Calculated properties

formula  space group  case  method  remark  result
bare C54-TiSi2(001)  -  C atom (bonded to 2 Si and 3 Ti of the surface) of reacted CF (split into C (on Si and Ti) and F (on Ti)), coverage 0.64 per nm²  r2SCAN on r2SCAN+rVV10 geometries  the thin slab distorts; the surface is metastable, as it has a lower form; other products may be lower  C Bader charge (ground state) -2.54 e; Q<sub>Bader</sub> of C (final state, incl. core-hole charge) -2.28 e; adsorbate Bader electron gain in the core-hole state (overstates charge transfer) 0.74
OH-terminated α-cristobalite SiO<sub>2</sub>(101) bearing 4.9 single Si–OH groups per square nanometer  -  C atom (in C9H17N2O3Ti; bonded to 3 H and N; one of 4 alike) of the adsorbed product of the step O-Ti(C5H5)(NMe2)2* + O3 → O-Ti(NMe2)2(C5H5O3)* (earlier: TiCp(NMe2)3 binds at O-H and loses NMe2 as HNMe2), 0.61 nm⁻² coverage  r2SCAN on r2SCAN+rVV10 geometries  the product may have lower forms  C Bader charge (ground state) 0.42 e; Q<sub>Bader</sub> of C (final state, incl. core-hole charge) -0.75 e; adsorbate Bader electron gain in the core-hole state (overstates charge transfer) 0.09; range of initial-state C 1s core-level shifts among like atoms (max − min) 0.30 eV
clean (100)-oriented MgO surface  -  C atom (bonded to O and 2 C) of intact adsorbed hexafluoroacetylacetone (enol), 0.71 nm⁻² coverage  r2SCAN on r2SCAN+rVV10 geometries  at best metastable, as a reacted form is lower; a bond of the surface opens  C Bader charge (ground state) 0.78 e
clean (10-10)-oriented GaN surface  -  C atom (in C4H13N2Si; bonded to 3 H and N; C-N 1.45 Å; one of 2 alike) of reacted SiH(NMe2)3 (split into C4H13N2Si (on Ga and N) and C2H6N (on Ga)), 1.01 nm⁻² coverage  r2SCAN on r2SCAN+rVV10 geometries  other products may be lower  C Bader charge (ground state) 0.43 e; Q<sub>Bader</sub> of C (final state, incl. core-hole charge) -0.73 e; adsorbate Bader electron gain in the core-hole state (overstates charge transfer) 0.15; range of initial-state C 1s core-level shifts among like atoms (max − min) 0.07 eV
hydroxylated monoclinic HfO2(-111), with 2.3 terminal OH and 2.3 bridging OH per nm²  -  C atom (in C4H11O3Si; bonded to 2 H, O and C; one of 2 alike) of the adsorbed product of the step O-Si(OEt)3* + H2O → O-Si(OH)(OEt)2* + EtOH (earlier: Si(OEt)4 binds at O-H and loses OEt as EtOH), coverage 0.76 per nm²  r2SCAN on r2SCAN+rVV10 geometries  the product may have lower forms  C Bader charge (ground state) 0.46 e; Q<sub>Bader</sub> of C (final state, incl. core-hole charge) -0.58 e; adsorbate Bader electron gain in the core-hole state (overstates charge transfer) 0.15; range of initial-state C 1s core-level shifts among like atoms (max − min) 0.27 eV
clean (10-10)-oriented AlN surface  -  C atom (in C6H16NSi; bonded to 3 H and C; C-C 1.53 Å) of reacted SiH3(NiPr2) (split into C6H16NSi (on Al and N) and H (on Al)), 1.08 nm⁻² coverage  r2SCAN on r2SCAN+rVV10 geometries  other products may be lower  C Bader charge (ground state) 0.00 e; Q<sub>Bader</sub> of C (final state, incl. core-hole charge) -1.11 e; adsorbate Bader electron gain in the core-hole state (overstates charge transfer) 0.14
bare Ru(0001)  -  C atom (bonded to 3 H and C; one of 3 alike) of intact adsorbed tBuOH, coverage 0.99 per nm²  r2SCAN on r2SCAN+rVV10 geometries  -  C Bader charge (ground state) -0.01 e; Q<sub>Bader</sub> of C (final state, incl. core-hole charge) -1.11 e; adsorbate Bader electron gain in the core-hole state (overstates charge transfer) 0.35; range of initial-state C 1s core-level shifts among like atoms (max − min) 0.11 eV
Si(100)(2×1) with 0.5 ML OH and 0.5 ML H paired on each dimer, with OH confined to one side of the row  -  C atom (in a molecule with no bond to the surface; bonded to 3 F and C) of intact adsorbed CF3COOH, 0.85 nm⁻² coverage  r2SCAN on r2SCAN+rVV10 geometries  the surface is metastable, as it has a lower form; at best metastable, as a reacted form is lower; less sure, as electrons probably drifted into a level that the hole pulls down  Q<sub>Bader</sub> of C (final state, incl. core-hole charge) 0.94 e; adsorbate Bader electron gain in the core-hole state (overstates charge transfer) 0.09
4H-SiC  P63mc  O on C's site next to S on C's site, 4H polytype, charge 0, on the C site with 4 Si at 1.89 Å and the C site with 4 Si at 1.88 to 1.90 Å  DFT-r2SCAN  -  net atomic charge from Bader analysis for one C atom 2.8 Å from the center of the defect -2.67 e; net atomic charge from Bader analysis for one Si atom 2.9 Å from the center of the defect 1.86 e; net atomic charge from Bader analysis for one C atom 3.0 Å from the center of the defect -2.71 e; net atomic charge from Bader analysis for one Si atom 3.1 Å from the center of the defect 2.74 e; net atomic charge from Bader analysis for one Si atom 3.2 Å from the center of the defect 2.73 e; net atomic charge from Bader analysis for one C atom 3.4 Å from the center of the defect -2.75 e
clean cubic TaN(100) in a distorted geometry  -  C atom (bonded to 3 H and Si; one of 3 alike) of intact adsorbed SiMe3(OMe), 0.65 nm⁻² coverage  r2SCAN on r2SCAN+rVV10 geometries  the thin slab distorts; the surface is metastable, as it has a lower form; at best metastable, as a reacted form is lower  C Bader charge (ground state) -0.69 e; range of initial-state C 1s core-level shifts among like atoms (max − min) 0.31 eV
fluorinated wurtzite ZnO(10-10) slab, 11.9 F per nm²  -  C atom (in C5HF6O2; bonded to O and 2 C; one of 2 alike) of reacted hexafluoroacetylacetone (enol) (split into C5HF6O2 (on Zn) and H (on O)), 0.75 nm⁻² coverage  r2SCAN on r2SCAN+rVV10 geometries  the surface is metastable, as it has a lower form; other products may be lower; less sure, as electrons probably drifted into a level that the hole pulls down  Q<sub>Bader</sub> of C (final state, incl. core-hole charge) -0.28 e; adsorbate Bader electron gain in the core-hole state (overstates charge transfer) 0.27
bare anatase TiO2(101)  -  C atom (bonded to 2 H, C and S) of intact adsorbed EtSH, coverage 0.86 per nm²  r2SCAN on r2SCAN+rVV10 geometries  -  C Bader charge (ground state) -0.12 e; Q<sub>Bader</sub> of C (final state, incl. core-hole charge) -1.06 e; adsorbate Bader electron gain in the core-hole state (overstates charge transfer) 0.13
clean (111)-oriented Cu<sub>2</sub>O surface  -  C atom (in C5H8N2; bonded to 2 N, and to O of the surface) of reacted 1,3-dimethylimidazol-2-ylidene (turned into C5H8N2O (with O from the slab, with no bond to the surface)), 0.81 nm⁻² coverage  r2SCAN on r2SCAN+rVV10 geometries  another termination may be more stable; the surface is metastable, as it has a lower form; includes a rearrangement of the slab; other products may be lower; less sure, as electrons probably drifted into a level that the hole pulls down  Q<sub>Bader</sub> of C (final state, incl. core-hole charge) 0.46 e; adsorbate Bader electron gain in the core-hole state (overstates charge transfer) 0.90
an extra C atom in amorphous Ir45Ta55  -  in one cell, at the highest saddle of the easiest endless path, with nearby atoms Ir 1.99, Ta 2.06, Ta 2.12 Å away  DFT-r2SCAN  a learned potential made the glass  Bader effective charge of C -1.13 e; approximate partial atomic volume of carbon 7.0 Å³; largest displacement of any host atom (here Ir) 0.42 Å
amorphous InGaZnO<sub>4</sub> with 6.9 OH groups/nm²  -  C atom (in C12H29N3Ta; bonded to 2 H, N and C; one of 4 alike) of the adsorbed product of the step O-H* + Ta(NtBu)(NEt2)3 → O-Ta(NtBu)(NEt2)2* + HNEt2, 0.86 nm⁻² coverage  r2SCAN on r2SCAN+rVV10 geometries  one small patch, and a learned potential made the glass; the surface is metastable, as it has a lower form; the product may have lower forms  C Bader charge (ground state) 0.33 e; Q<sub>Bader</sub> of C (final state, incl. core-hole charge) -0.76 e; adsorbate Bader electron gain in the core-hole state (overstates charge transfer) 0.16; range of initial-state C 1s core-level shifts among like atoms (max − min) 0.37 eV
bare (110)-oriented tungsten surface  -  C atom (in CO; bonded to O, and to 3 W of the surface) of the adsorbed product of the step Ni(CO)4 → Ni(CO)3* + CO*, 0.88 nm⁻² coverage  r2SCAN on r2SCAN+rVV10 geometries  the product may have lower forms  C Bader charge (ground state) 0.11 e; Q<sub>Bader</sub> of C (final state, incl. core-hole charge) -0.52 e; adsorbate Bader electron gain in the core-hole state (overstates charge transfer) 1.10
hydroxyl-covered (0001) face of alpha-Al<sub>2</sub>O<sub>3</sub> bearing 15.3 bridged OH groups per square nanometre  -  C atom (in a molecule with no bond to the surface; bonded to 2 H and 2 C; one of 2 alike) of intact adsorbed (benzene)(1,3-cyclohexadiene)ruthenium, 0.73 nm⁻² coverage  r2SCAN on r2SCAN+rVV10 geometries  -  C Bader charge (ground state) 0.07 e; Q<sub>Bader</sub> of C (final state, incl. core-hole charge) -1.06 e; adsorbate Bader electron gain in the core-hole state (overstates charge transfer) 0.05
bare Al(111)  -  C atom (in C5H5Co; bonded to H, 2 C and Co; one of 5 alike) of the adsorbed product of the step CoCp2 → Co(C5H5)* + C5H5*, coverage 0.91 per nm²  r2SCAN on r2SCAN+rVV10 geometries  the product may have lower forms  C Bader charge (ground state) -0.14 e; Q<sub>Bader</sub> of C (final state, incl. core-hole charge) -1.25 e; adsorbate Bader electron gain in the core-hole state (overstates charge transfer) 0.72; range of initial-state C 1s core-level shifts among like atoms (max − min) 0.08 eV
hydroxylated monoclinic ZrO2(-111), with 4.5 bridging OH per nm²  -  C atom (bonded to 2 H and 2 C; one of 2 alike) of intact adsorbed BuOH, coverage 0.75 per nm²  r2SCAN on r2SCAN+rVV10 geometries  a bond of the surface opens  C Bader charge (ground state) 0.07 e; Q<sub>Bader</sub> of C (final state, incl. core-hole charge) -1.05 e; adsorbate Bader electron gain in the core-hole state (overstates charge transfer) 0.11
hydroxylated β-Ga2O3(010), with 5.8 terminal OH and 5.8 bridging OH per nm²  -  C atom (in C4H10GaO; bonded to 2 H, C and Ga) of the adsorbed product of the step O-GaEt2* + N2O → O-GaEt(OEt)* + N2 (earlier: GaEt3 binds at O-H and loses Et as C2H6), coverage 0.73 per nm²  r2SCAN on r2SCAN+rVV10 geometries  the product may have lower forms  C Bader charge (ground state) -0.33 e; Q<sub>Bader</sub> of C (final state, incl. core-hole charge) -1.15 e; adsorbate Bader electron gain in the core-hole state (overstates charge transfer) 0.18
bare Ir(111)  -  C atom (in C4H12N2Si; bonded to 3 H and N; one of 4 alike) of reacted SiH2(NMe2)2 (split into C4H12N2Si (on Ir) and 2 × H (on Ir)), coverage 0.98 per nm²  r2SCAN on r2SCAN+rVV10 geometries  other products may be lower; the hole is probably overscreened in this small cell; a charge-transfer final state, so the main line may lie higher  Q<sub>Bader</sub> of C (final state, incl. core-hole charge) -0.78 e; adsorbate Bader electron gain in the core-hole state (overstates charge transfer) 0.56
NH-terminated TiN(111) (1 ML of NH on the sites of the next N layer)  -  C atom (in C9H21O3Ti; bonded to H, O and 2 C; one of 3 alike) of the adsorbed product of the step N-H* + Ti(OiPr)4 → N-Ti(OiPr)3* + iPrOH, 1.08 nm⁻² coverage  r2SCAN on r2SCAN+rVV10 geometries  an idealized termination; the product may have lower forms  C Bader charge (ground state) 0.59 e; range of initial-state C 1s core-level shifts among like atoms (max − min) 0.05 eV
bare (110)-oriented tantalum surface  -  C atom (in C8H13Pt; bonded to H, 2 C and Pt, and to Ta of the surface) of reacted Pt(MeCp)Me3 (split into C8H13Pt (on Ta) and CH3 (on Ta)), 0.81 nm⁻² coverage  r2SCAN on r2SCAN+rVV10 geometries  other products may be lower  C Bader charge (ground state) -0.11 e; Q<sub>Bader</sub> of C (final state, incl. core-hole charge) -1.10 e; adsorbate Bader electron gain in the core-hole state (overstates charge transfer) 0.75
clean (0001) surface of β-Si<sub>3</sub>N<sub>4</sub>  -  C atom (in CHF; bonded to H and F, and to N of the surface) of reacted CHF3 (split into CHF (on N) and 2 × F (on Si)), 0.67 nm⁻² coverage  r2SCAN on r2SCAN+rVV10 geometries  the surface is metastable, as it has a lower form; other products may be lower  C Bader charge (ground state) 1.43 e